1. tetragonal NiIr [P4/mmm], with the lattice vectors of IrRh: optB86b-vdW density of states within about 0.2 eV of the Fermi level 1.583 states/eV per atom, mean Fermi velocity 3.031 10⁵ m/s, largest spin moment on one atom 0.000 μB, Drude plasma energy (mean over directions) 6.401 eV, Drude plasma energy (in the basal plane) 6.751 eV, Drude plasma energy (along c) 5.636 eV
2. monoclinic RhZr₂Ge [P2₁/m]: MS0 density of states within about 0.2 eV of the Fermi level 0.820 states/eV per atom